{"compound": "Ag3Ga4O8", "space_group": "R-3m", "system": "neutral Ag monovacancy", "method": "r2SCAN with the RPA's correction", "formation energy of a neutral Ag vacancy including the random phase approximation correction [eV]": 2.22}